Simulation summary

NiMg (space group Pm-3m, No. 221), point defect Au_Ni, 1 in 16; RPBE; mean density of states in a window of roughly ±0.4 eV centred on EF: 0.493 states/eV per atom
NiSi2 (nickel disilicide) (space group Fm-3m, No. 225), point defect Si_i⁰, 24-atom cell; LAK; mean density of states in a window of roughly ±0.4 eV centred on EF: 0.301 states/eV per atom
MgGeFe4O8 (space group F-43m, No. 216), point defect V_Fe⁰, 28-atom cell; optB86b-vdW+U; mean density of states in a window of roughly ±0.4 eV centred on EF: 0.105 states/eV per atom; spin polarization near the Fermi level: -94.19 %; net magnetic moment of the simulation cell (spin only): 34 μ_B; largest atomic spin magnetic moment: 4.308 μ_B
MgCoO2 (space group R-3m, No. 166); DFT-PBEsol; mean density of states in a window of roughly ±0.4 eV centred on EF: 0.571 states/eV per atom; spin polarization near the Fermi level: -98.23 %; largest atomic spin magnetic moment: 2.557 μ_B
tetragonal molybdenum digermanide, point defect W_Mo, under +1% of biaxial strain in the (001) plane, 1 in 9; optB88-vdW; mean density of states in a window of roughly ±0.4 eV centred on EF: 0.248 states/eV per atom
Nb4AsP3 (space group Cm), neutral P vacancy (site 2 of 3), 24-atom cell; AM05; mean density of states in a window of roughly ±0.4 eV centred on EF: 0.446 states/eV per atom
WMo2CrN4 (space group P3m1, No. 156), point defect V_Mo⁰ (site 2 of 2), 32-atom cell; DFT-PBE (remark: doubtful); mean density of states in a window of roughly ±0.4 eV centred on EF: 0.521 states/eV per atom
CdFe3O4 (space group Fmmm, No. 69); DFT-PBE (remark: not the ground state); mean density of states in a window of roughly ±0.4 eV centred on EF: 0.812 states/eV per atom; spin polarization near the Fermi level: -64.71 %; largest atomic spin magnetic moment: 3.001 μ_B; E_mix (ref. FeO and CdO, both P42/mmc): 0.612 meV/atom
Ti3IrSi4 (space group Pm, No. 6), point defect Bi_Si (site 4 of 4), 25% Bi; optB86b-vdW; mean density of states in a window of roughly ±0.4 eV centred on EF: 0.638 states/eV per atom
IrRh2Sn (space group I4/mmm, No. 139); DFT-PBE (remark: doubtful); mean density of states in a window of roughly ±0.4 eV centred on EF: 0.960 states/eV per atom
Zr3C2N (space group P6_322, No. 182); DFT-PBEsol; mean density of states in a window of roughly ±0.4 eV centred on EF: 0.313 states/eV per atom; Hill shear modulus: 149.7 GPa; VRH Young's modulus: 371.9 GPa; highest phonon frequency at q = 0 for the cell used in the calculation: 681.2 cm⁻¹
TiCuSb (space group P6_3/mmc, No. 194), point defect Hf_Ti, 1 in 12; vdW-DF-cx; mean density of states in a window of roughly ±0.4 eV centred on EF: 0.940 states/eV per atom
Bi3Sb (space group Fm-3m, No. 225); DFT-PBE (remark: doubtful); mean density of states in a window of roughly ±0.4 eV centred on EF: 0.602 states/eV per atom
MoVS3Se (space group P3m1, No. 156), point defect Vac_S⁰ (site 3 of 3), 24-atom cell; PBE+D3(BJ); mean density of states in a window of roughly ±0.4 eV centred on EF: 0.368 states/eV per atom; spin polarization near the Fermi level: -23.51 %; net magnetic moment of the simulation cell (spin only): 2.987 μ_B; largest atomic spin magnetic moment: 0.679 μ_B
HfZrS3Te (space group P3m1); DFT (LDA); mean density of states in a window of roughly ±0.4 eV centred on EF: 0.210 states/eV per atom
WSiC2 (space group P3m1, No. 156), point defect B_Si (site 1 of 3), 16.7% B; DFT-PBEsol; mean density of states in a window of roughly ±0.4 eV centred on EF: 0.336 states/eV per atom
MoCrC2 (space group P63/mmc); DFT-PBE; mean density of states in a window of roughly ±0.4 eV centred on EF: 0.377 states/eV per atom
Nb2SSe3 (space group P3m1, No. 156); optB88-vdW (remark: doubtful); mean density of states in a window of roughly ±0.4 eV centred on EF: 0.714 states/eV per atom
Ge3Si3C2 (space group P3m1, No. 156), point defect V_C⁰ (next to 3 Ge and 1 Si), 32-atom cell; GFN1-xTB (tight binding); mean density of states in a window of roughly ±0.4 eV centred on EF: 0.233 states/eV per atom
CSi3 (space group R-3m, No. 166), point defect H_C, 1 in 8; vdW-DF-cx (remark: doubtful); mean density of states in a window of roughly ±0.4 eV centred on EF: 0.197 states/eV per atom
Mg5Al3 (space group C2, No. 5), point defect Cd_Mg (site 3 of 3), 20% Cd; revPBE+D3(BJ)+SOC; mean density of states in a window of roughly ±0.4 eV centred on EF: 0.402 states/eV per atom
VTiSi4 (space group C2/m, No. 12); DFT-PBE; mean density of states in a window of roughly ±0.4 eV centred on EF: 0.445 states/eV per atom
TiNbAlC (space group P-3m1, No. 164), point defect Nb_Ti⁰, 32-atom cell; DFT-PBEsol; mean density of states in a window of roughly ±0.4 eV centred on EF: 0.340 states/eV per atom
AgIn5S8 (space group F-43m, No. 216), point defect Zn_In (6-fold site), 10% Zn; DFT-PBEsol; mean density of states in a window of roughly ±0.4 eV centred on EF: 0.193 states/eV per atom
HfPtSe3Te (space group P3m1, No. 156), point defect P_Se (site 2 of 3), under -1% of biaxial strain in the (0001) plane, 16.7% P; LAK; mean density of states in a window of roughly ±0.4 eV centred on EF: 0.250 states/eV per atom
Ta6CN2 (space group P312); rev-vdW-DF2; mean density of states in a window of roughly ±0.4 eV centred on EF: 0.304 states/eV per atom
TaMoSe3Te (space group P3m1, No. 156), point defect Sb_Te, 1 in 4; rSCAN; mean density of states in a window of roughly ±0.4 eV centred on EF: 0.353 states/eV per atom
Ta2BP (space group R-3m, No. 166), point defect V_Ta⁰, 28-atom cell; DFT-PBEsol; mean density of states in a window of roughly ±0.4 eV centred on EF: 0.385 states/eV per atom
CsCl-type BeCo; DFT-PBE (remark: doubtful: the average over energy may be far from the value at the Fermi level itself, and can even change the other way); mean density of states in a window of roughly ±0.4 eV centred on EF: 0.921 states/eV per atom; spin polarization near the Fermi level: -38.42 %
W2Mo3 (space group C2/m), neutral Mo vacancy (site 2 of 2), 25-atom cell; DFT-PBE; mean density of states in a window of roughly ±0.4 eV centred on EF: 0.568 states/eV per atom
Ti4CN (space group Cmmm, No. 65), point defect V_Ti⁰ (next to 1 C and 2 N), 24-atom cell; DFT-PBE; mean density of states in a window of roughly ±0.4 eV centred on EF: 0.672 states/eV per atom
A15 trichromium silicide; SCAN; mean density of states in a window of roughly ±0.4 eV centred on EF: 0.650 states/eV per atom